DFT results

| Compound | Space group | Functional | Remark | Mixing energy relative to NaLiNb₂O₆ and NaLiTa₂O₆ in the R3 structure [meV atom⁻¹] |
|---|---|---|---|---|
| NaLiTaNbO₆ | R3 | RPBE | doubtful: the cells may differ in a second way, such as a distortion that only some of them made, so their differences needn't come from the stated change | 5.309 |